formula & space group & method & bulk modulus [GPa] \\
\hline
PbIn$_{2}$Ti$_{3}$Hf$_{4}$B$_{6}$N$_{2}$ & P3m1 & r2SCAN & 151 \\